DFT results

1. magnesium oxide, strained +1.5% in shear between [001] and [110]: HSE06+BSE BSE refractive index at 589 nm 1.849 [experiment: unstrained MgO (Fm-3m): refractive index = 1.74 (mean index)]
2. Ta3Rh5 (Cmmm), -1.6% biaxial strain in the (001) plane: WC calculated band gap 0.00 eV
3. H$_{4}$NI (P4/nmm): HSE06+D3 average volume per atom 13.8 Å³ per atom
4. PtNiTe4 (P2/m): HSE06+D3(BJ) formation energy from the elements -0.42 eV/atom